DFT results

rev-vdW-DF2 run on N adatom, S side, on free-standing monolayer Janus 2H-MoSSe (remark: the same atoms are lower as another defect; not checked against measurements) finished: binding energy of the free neutral atom to the sheet (positive if bound) = 1.69 eV
HSE06 hybrid DFT run on C interstitial within a freestanding 2H-WSe2 monolayer (remark: the same atoms are lower as another defect; not checked against measurements) finished: binding energy of the free neutral atom to the sheet (positive if bound) = 3.87 eV
HSE06 hybrid DFT run on freestanding monolayer β-antimonene with one adsorbed Cl atom (remark: not checked against measurements) finished: binding energy of the free neutral atom to the sheet (positive if bound) = 1.76 eV
rev-vdW-DF2 run on Al adsorbed on free-standing monolayer 1T-PtS2 (remark: the same atoms are lower as another defect; not checked against measurements) finished: binding energy of the free neutral atom to the sheet (positive if bound) = 2.20 eV
HSE06 hybrid DFT run on Cl adatom defect in free-standing monolayer phosphorene (remark: not checked against measurements) finished: binding energy of the free neutral atom to the sheet (positive if bound) = 1.35 eV
HSE06 hybrid DFT run on Al adsorbed on free-standing monolayer 1T-PtSe2 (remark: depends on the cell's size; the same atoms are lower as another defect; not checked against measurements) finished: binding energy of the free neutral atom to the sheet (positive if bound) = 2.36 eV
rev-vdW-DF2 run on free-standing 2H-MoS2 monolayer with an adsorbed H atom (remark: not checked against measurements) finished: binding energy of the free neutral atom to the sheet (positive if bound) = 0.80 eV
r²SCAN+rVV10 run on adatom of S on the S face on free-standing monolayer WSSe (Janus 2H) (remark: not checked against measurements) finished: binding energy of the free neutral atom to the sheet (positive if bound) = 1.88 eV
r²SCAN+rVV10 run on S adsorbed on free-standing monolayer 1T-ZrS2 (remark: not checked against measurements) finished: binding energy of the free neutral atom to the sheet (positive if bound) = 2.35 eV
rev-vdW-DF2 run on Ti adatom on free-standing monolayer InSe (remark: not checked against measurements) finished: binding energy of the free neutral atom to the sheet (positive if bound) = 3.76 eV
rev-vdW-DF2 run on extra N atom at an interstitial site inside free-standing monolayer WSi2N4 (remark: the same atoms are lower as another defect; not checked against measurements) finished: binding energy of the free neutral atom to the sheet (positive if bound) = -0.61 eV
r²SCAN+rVV10 run on free-standing 2H-WS2 monolayer with an adsorbed Bi atom (remark: not checked against measurements) finished: binding energy of the free neutral atom to the sheet (positive if bound) = 0.28 eV